At the GGA-PBEsol level, the neutral Cl vacancy (V_Cl) in Cs4Cl3Br (space group Pm-3m) (32-atom host supercell) shows a net spin magnetic moment per cell of 1 μB and a largest local spin magnetic moment μ_spin of 0.021 μB.
At the DFT-LDA level, CaCuBi(100) (space group P4/nmm) (thickness t = 11.3 Å) shows a D(E) averaged from about 0.2 eV below to about 0.2 eV above E_F of 0.167 states/eV per atom.
At the r²SCAN level, BaSrScBiO6 (space group R3) shows an atomic volume of 14 A^3/atom.
According to r²SCAN+rVV10, the neutral Ni vacancy (V_Ni) (site 2 of 4) in Ni3Fe (space group Cm) (supercell of 32 atoms, under nickel-rich conditions) (remark: doubtful: it includes the strain energy of another functional's geometry) has a ΔE_f of 1.8 eV.